DFT results

crystal & symmetry & system & method & remark & result \\
\hline
LaZr$_4$Se$_8$ & R-3m & Br replacing Se (3-fold site), 1-in-16 replacement & vdW-DF-cx & doubtful: it includes the strain energy of another functional's geometry & substitution energy -0.2 eV \\
TiPt$_2$Cu (110) & P4/mmm & 9.1 Å slab & DFT (PBEsol) & - & work function 4.8 eV \\
Sc2NO & R-3m & neutral O vacancy, 28-atom cell & DFT (r2SCAN) & - & density of states within about 0.4 eV of the Fermi level 0.276 states/eV per atom \\
KCu$_4$S$_3$ & P4/mmm & - & r2SCAN-L & - & density of states within about 0.4 eV of the Fermi level 0.517 states/eV per atom \\
ordered In$_{0.4}$Al$_{0.6}$P & I-4m2 & neutral vacant P site (next to 2 Al and 2 In), 30-atom simulation cell, with respect to the elemental phases & PET-MAD-S 1.6 (machine-learned potential) & - & formation energy 3.2 eV \\
NaAgTl2F6 & R3 & Si substituting for Tl (6-fold site), 1 in 6 & r2SCAN50 & doubtful & calculated widest gap near the Fermi level 3.805 eV \\
YSc$_4$Ir$_5$ & P4/mmm & neutral vacant Sc site (14-fold site), calculated in a cell of 40 atoms & hybrid DFT (HSE06) & - & calculated gap between filled and empty levels 0.000 eV \\
VSn2 & I4/mcm & (100) surface, 10.0 Å film & HSE12s & doubtful: it includes the strain energy of another functional's geometry & surface energy 1.6 J/m² \\
Sc5Si2Sb & Fmmm & Ti substituting for Sc (9-fold site), 1 in 20 & DFT (PBEsol) & - & substitution energy 0.4 eV \\
Au$_4$Cu$_5$Zn (010) & C2/m & 5.8 Å slab & hybrid DFT (HSE06) & - & work function 4.6 eV \\
Mg$_2$AgAuO$_4$ & Cmmm & - & DFT (PBEsol) & - & transverse speed of sound in a polycrystal 2.704 km/s; elastic Debye temperature 396.9 K \\
MgCrO$_3$ (10-11) & R-3 & 8.2 Å slab & HSEsol & - & electron affinity 4.1 eV \\